Computed values

monoclinic UTl$_2$I$_4$F$_2$ in C2/m, monoclinic by r²SCAN+U -> hole mass (along b) 1.9 m_e, hole mass (at 17° from [10−1]) 2.4 m_e, hole mass (at 21° from [101]) 4.7 m_e
KTl3Br6 in P21/c by r²SCAN+rVV10 -> hole mass (along b) 2.0 m_e, hole mass (at 6° from the normal to the bc plane) 2.7 m_e, hole mass (at 6° from c) 4.6 m_e
triclinic NaTi$_2$P$_4$O$_{14}$ in P1, triclinic by r²SCAN+U -> hole mass (at 3° from a) 9.3 m_e, hole mass (at 3° from the normal to the ac plane) 44 m_e
rhombohedral Cs$_2$PaB$_2$O$_6$ in R$\bar{3}$m, rhombohedral by r2SCAN -> hole mass (along c) 35 m_e